Computed values

crystal	space group	case	theory	remark	result
CaCuSn	P4/nmm, No. 129	Ni_{Cu}, substitution level 1/8	MACE-MPA-0 (machine-learned potential)	-	substitutional energy 0.0 eV
In4Sc4SeTe7	R3m, No. 160	-	MACE-MPA-0 (machine-learned potential)	-	bulk modulus 28 GPa
Cs4H5K(11-20) slab	R-3m, No. 166	film thickness 8.6 Å	PBEsol	-	conduction band minimum below the vacuum level 0.8 eV
Ge4Si3	Imm2	P substituting for Si (site 6 of 6), 1 in 12	PET-OMat-S (machine-learned potential)	-	substitutional energy 0.3 eV
BrClLa2O8Sb4	I4/mmm, No. 139	-	SevenNet-0+D3(BJ) (machine-learned potential)	-	atomic volume 17 Å3/atom
FeK2RuS6	R3m, No. 160	-	PBEsol	-	isotropic aggregate V_S 2.155 km s⁻¹; elastic-constant Debye temperature T_D 257.9 K
Ge3Nb2Ta3Ti	R3, No. 146	-	HSE06	-	theoretical band gap E_g 0.0 eV
HgMg2Te5Zn2	Imm2, No. 44	neutral V_{Te} (next to 2 Hg and 2 Zn), 30-atom supercell, elemental reference states	r2SCAN	-	formation energy 1.7 eV
SiBiTe3	-	neutral Te-on-Bi antisite in a sheet, 30-atom cell, from the pure elements	r2SCAN	doubtful	formation energy 1.9 eV
SSe3Sr4	P2/c, No. 13	-	PET-OMat-S (machine-learned potential)	-	formation enthalpy -2.1 eV per atom
Ba2SeTe	R-3m, No. 166	-	HSE06	-	theoretical largest energy gap near the Fermi level 2.416 eV; theoretical gap between the highest occupied and lowest unoccupied levels 2.416 eV
BBaPd4	Pnma, No. 62	Au_{Pd} (11-fold site), substitution level 1/16	MS-B86bl	-	DOS within ~0.4 eV of E_F 0.303 states/eV per atom
K2Pt	Fm-3m, No. 225	-	HSE06	-	theoretical band gap E_g 2.2 eV
Cd2HgMgS4	P3m1, No. 156	neutral S_{Hg}, 32-atom supercell, elemental reference states	r2SCAN	doubtful	formation energy 1.6 eV
Al6CuNi3Pt2	Cm, No. 8	-	r2SCAN	-	cell parameter a 12.52 Å; b 4.167 Å; unit-cell edge length c 7.238 Å
Sn3AsTe2	I4/mmm	(110) surface, 12.1 Å film	HSE06	-	theoretical band gap E_g 0.0 eV